DFT results

With r²SCAN+SOC, we obtain for orthorhombic SnIn$_2$AgAuCu in Pmm2 (remark: doubtful: it includes the strain energy of another functional's geometry) a ΔE$_{mix}$ vs. P-4m2 Au$_2$AgIn$_2$Sn and P-4m2 Cu$_2$AgIn$_2$Sn of 3.412 meV/atom.